Compound; Symmetry; System; Functional; Volume [Å³/atom]
Au3Ag2; C2/m; at 8 GPa; r²SCAN+rVV10; 16.3
tetragonal GaO4V; I-4; pressure: 6 GPa; r2SCAN; 12.7